Computed values

the reaction NiCp(NO)* → Ni(NO)* + (Cp)* on Al/Ni-terminated NiAl(110) precovered with 10.7 H per nm², 0.94 nm² cell by r2SCAN+rVV10//rev-vdW-DF2 (remark: the same calculation in rev-vdW-DF2 missed its lab check on clean surfaces' barriers; the barrier may be too high, as the path starts above the reactants' lowest state; the saddle has no imaginary mode on a rigid slab; the layer rearranges into a higher form than its reference, and a lower one may exist; the clean surface was searched harder than the layer) -> energy of the transition state less that on the clean surface, both relative to the gas 2.19 eV
reaction Cu(hfac)(vtms)* → Cu(hfac)* + vtms* on Al-terminated θ-CuAl2(001) precovered with 13.7 H per nm², 1.83 nm² cell, hfac: hexafluoroacetylacetonate, vtms: vinyltrimethylsilane, SiC5H12 by r2SCAN+rVV10//rev-vdW-DF2 (remark: the same calculation in rev-vdW-DF2 missed its lab check on clean surfaces' barriers; the barrier may be far too high, as the path may not begin at the reactant's lowest pose; the saddle has no imaginary mode on a rigid slab; the surface itself rearranges; the layer rearranges into a higher form than its reference, and a lower one may exist; may include a further rebuilding of the surface; it binds differently on the clean surface; the clean surface's value is doubtful; further bonds break past the saddle) -> energy of the transition state less that on the clean surface, both relative to the gas 1.03 eV
the reaction Ir(cod)(Cp)* → Ir(Cp)* + cod* on Ir(211) precovered with 7.7 NH per nm², 1.82 nm² cell, cod: 1,5-cyclooctadiene by r2SCAN+rVV10//rev-vdW-DF2 (remark: the same calculation in rev-vdW-DF2 missed its lab check on clean surfaces' barriers; the clean surface was searched harder than the layer; DFT didn't follow the whole path; the clean surface's value is doubtful; it binds differently on the clean surface) -> energy of the transition state less that on the clean surface, both relative to the gas 0.81 eV
transfer of one hydrogen atom from SiH₂I₂* to the surface, leaving SiHI₂*, on CoSi(100) (Co/Si-terminated, 4.3 preadsorbed PF₃/nm²), cell cross-section 1.17 nm^2 by r2SCAN+rVV10//rev-vdW-DF2 (remark: the same calculation in rev-vdW-DF2 missed its lab check on clean surfaces' barriers; the slab's lower magnetic state isn't used; it binds differently on the clean surface; the clean surface's value is doubtful) -> energy of the transition state less that on the clean surface, both relative to the gas 1.09 eV
Si₂Cl₆* dissociation to 2 SiCl₃* on the Si termination of TaSi₂(10-12), precovered with 5.2 I per nm², cell cross-section 1.53 nm^2 by optB88-vdW//rev-vdW-DF2 (remark: the same calculation in rev-vdW-DF2 missed its lab check on clean surfaces' barriers; only an estimate, as no saddle converged; it binds differently on the clean surface) -> energy of the transition state less that on the clean surface, both relative to the gas 1.42 eV
reaction Rh(CH3C(O)CHC(CH2)O)(acac)2* → Rh(acac)2* + CH3C(O)CHC(CH2)O* on Rh(111) precovered with 23.5 B per nm², 1.57 nm² cell, acac: acetylacetonate by RPBE//rev-vdW-DF2 (remark: the layer has a lower arrangement that the search missed; the surface itself rearranges; counts from the reactant's rearranged layer; the search may have missed a lower arrangement of the layer; it binds differently on the clean surface; the clean surface's cell may differ in width) -> energy of the transition state less that on the clean surface, both relative to the gas -2.99 eV
surface reaction Mo(PF₃)₆(ads) → Mo(PF₃)₅(ads) + PF₃(ads) on CO-covered Mo(110) (8.0 CO per nm²), cell cross-section 1.75 nm^2 by r2SCAN+rVV10//rev-vdW-DF2 (remark: the same calculation in rev-vdW-DF2 missed its lab check on clean surfaces' barriers; the clean surface's value is doubtful) -> energy of the transition state less that on the clean surface, both relative to the gas 0.66 eV
the reaction Ru(Me-amd)2(CO)2* → Ru(CH3NC(CH3)NCH2)(Me-amd)(CO)2* + H* on Ru(0001) precovered with 5.7 CO per nm², 1.59 nm² cell, Me-amd: N,N'-dimethylacetamidinate by optB88-vdW//rev-vdW-DF2 (remark: the same calculation in rev-vdW-DF2 missed its lab check on clean surfaces' barriers; the clean surface was searched harder than the layer) -> energy of the transition state less that on the clean surface, both relative to the gas 0.49 eV
the reaction SiH3N(CH3)2* → N(CH3)2* + SiH3* on Si-terminated tetragonal MoSi2(112) precovered with 2.4 (CH3)3CN per nm², 1.65 nm² cell by optB88-vdW//rev-vdW-DF2 (remark: the same calculation in rev-vdW-DF2 missed its lab check on clean surfaces' barriers; DFT didn't follow the whole path; it binds differently on the clean surface; the clean surface's cell may differ in width) -> energy of the transition state less that on the clean surface, both relative to the gas 1.64 eV
splitting of surface-bound RhF₃ into surface-bound RhF₂ and F on the Al/Rh-terminated (110) face of RhAl already carrying 3.0 adsorbed chlorine atoms per square nanometer, cell cross-section 1.01 nm^2 by r2SCAN+rVV10//rev-vdW-DF2 (remark: the same calculation in rev-vdW-DF2 missed its lab check on clean surfaces' barriers; the saddle has no imaginary mode on a rigid slab; the saddle is mainly another motion than the bond's breaking; the clean surface's value is doubtful; further bonds break past the saddle) -> energy of the transition state less that on the clean surface, both relative to the gas -0.74 eV
the reaction NiCp(NO)* → Ni(cyclo[CCHCHCHCH])(NO)* + H* on Si-terminated NiSi2(111) precovered with 7.8 Cl per nm², 1.15 nm² cell by optB88-vdW//rev-vdW-DF2 (remark: the same calculation in rev-vdW-DF2 missed its lab check on clean surfaces' barriers; the surface itself rearranges; the layer rearranges into a higher form than its reference, and a lower one may exist; it binds differently on the clean surface) -> energy of the transition state less that on the clean surface, both relative to the gas 2.30 eV
surface step TaI_ads → Ta_ads + I_ads on Al₃Ta(110) (Al-terminated) with 9.3 C per nm² preadsorbed, cell cross-section 1.4 nm^2 by r2SCAN+rVV10//rev-vdW-DF2 (remark: the same calculation in rev-vdW-DF2 missed its lab check on clean surfaces' barriers; the layer has a lower arrangement that the search missed; the surface itself rearranges; counts from the reactant's rearranged layer; the search may have missed a lower arrangement of the layer; may include a further rebuilding of the surface) -> energy of the transition state less that on the clean surface, both relative to the gas -2.60 eV
the reaction Nb(CH3)3Cl2* → Nb(CH3)3Cl* + Cl* on Si-terminated NbSi2(10-12) precovered with 7.8 Cl per nm², 1.53 nm² cell by r2SCAN+rVV10//rev-vdW-DF2 (remark: the same calculation in rev-vdW-DF2 missed its lab check on clean surfaces' barriers; the layer has a lower arrangement that the search missed; the surface itself rearranges; the layer rearranges into a higher form than its reference, and a lower one may exist; it binds differently on the clean surface) -> energy of the transition state less that on the clean surface, both relative to the gas 4.66 eV
the reaction H2* → 2 H* on Si-terminated IrSi(011) (axes b < a < c) precovered with 15.3 Si per nm², 1.57 nm² cell by RPBE//rev-vdW-DF2 (remark: the layer is metastable; the clean surface was searched harder than the layer; the clean surface's value is doubtful) -> energy of the transition state less that on the clean surface, both relative to the gas 0.14 eV
splitting of surface-bound AlH(CH₃)₂ into surface-bound Al(CH₃)₂ and H on the Al/Ir-terminated (110) face of IrAl already carrying 9.8 adsorbed fluorine atoms per square nanometer, cell cross-section 1.02 nm^2 by r2SCAN+rVV10//rev-vdW-DF2 (remark: the same calculation in rev-vdW-DF2 missed its lab check on clean surfaces' barriers; the layer has a lower arrangement that the search missed; the saddle has no imaginary mode on a rigid slab; the surface itself rearranges; the layer rearranges into a higher form than its reference, and a lower one may exist; the search may have missed a lower arrangement of the layer; may include a further rebuilding of the surface; the clean surface was searched harder than the layer; the clean surface's value is doubtful; it binds differently on the clean surface) -> energy of the transition state less that on the clean surface, both relative to the gas -1.44 eV
reaction Si2H6* + F* → SiH3SiH2* + HF* on Si-terminated PtSi(011) (axes b < a < c) precovered with 5.1 F per nm², cell cross-section 1.58 nm^2 by optB88-vdW//rev-vdW-DF2 (remark: the same calculation in rev-vdW-DF2 missed its lab check on clean surfaces' barriers; the surface itself rearranges; only an estimate, as no saddle converged; the clean surface's value is doubtful) -> energy of the transition state less that on the clean surface, both relative to the gas 1.44 eV